Within r2SCAN+U, BaCrF4 (C2/m) is found to have a volume per atom of 17.6 Å³/atom.